## tetragonal MnYSi (#129), neutral V_Mn defect, manganese-rich environment
DFT-r2SCAN results
unrelaxed defect formation energy: 1.86 eV
ΔM_tot: 4.4 Bohr magnetons

## ZrNi2 (Fd-3m), neutral Zr vacancy, Zr-rich
DFT-r2SCAN results
unrelaxed defect formation energy: 2.30 eV
ΔM_tot: 0.0 Bohr magnetons

## orthorhombic Ti3SiN (#63), neutral V_N defect, nitrogen-rich environment
DFT-r2SCAN results
unrelaxed defect formation energy: 4.95 eV
ΔM_tot: 0.0 Bohr magnetons

## tetragonal Ni2UAs2 (#129), neutral V_U defect, uranium-rich environment
DFT-r2SCAN results
unrelaxed defect formation energy: 3.15 eV
ΔM_tot: 2.2 Bohr magnetons

## K2NiF4-type FeSr2O4, neutral V_Fe defect, iron-rich environment
r²SCAN+U results
unrelaxed defect formation energy: 8.17 eV
ΔM_tot: -8 Bohr magnetons

## MgCuAl4 (Cmcm), neutral Mg vacancy, Mg-rich
DFT-r2SCAN results
unrelaxed defect formation energy: 0.91 eV
ΔM_tot: 0.0 Bohr magnetons

## orthorhombic Cr4Zr2Si5 (#72), neutral V_Cr defect, at (0, 0.31, 0.25), Wyckoff 8g, in the Cr-rich regime
DFT-r2SCAN results
unrelaxed defect formation energy: 1.87 eV
ΔM_tot: 2.3 Bohr magnetons

## Ni6Nb7 μ phase, neutral V_Nb defect, 6c site (0, 0, 0.35), under Nb-rich conditions
DFT-r2SCAN results
unrelaxed defect formation energy: 2.52 eV